According to r2SCAN meta-GGA, Sc$_{2}$Hf$_{5}$N$_{8}$ (space group I4/mmm, no. 139) has a width of the transparency window above the lowest plasmon of 0.65 eV, a width of the hyperbolic energy window of 0.17 eV, a CIELAB chroma C*$_{ab}$ of 24, a CIELAB L* of 41, a CIELAB a* of 5 and a colour coordinate b* of -23.
At the r2SCAN+rVV10 level, Ba$_{2}$BiF$_{2}$ (space group I4/mmm, no. 139) shows a width of the transparency window above the lowest plasmon of 1.33 eV, a width of the hyperbolic energy window of 1.81 eV, a CIELAB chroma C*$_{ab}$ of 52, a CIELAB L* of 54, a CIELAB a* of 45 and a colour coordinate b* of 26.